Computed values

| compound | space group | system | method | average nearest-neighbor distance [Å] | extent of the slab's atomic coordinates along the surface normal [Å] | minimum atomic pair distance r_min [Å] |
|---|---|---|---|---|---|---|
| RhCu | I41/amd | (110) surface, 11.7 Å film | DFT-r2SCAN | 2.554 | 10.42 | 2.499 |